NaAgGaF6 in P42nm
functional: r²SCAN
E above hull: 39 meV per atom
cohesive energy (E_coh): 3.73 eV per atom
crystallographic density Dx: 4.48 g/cm3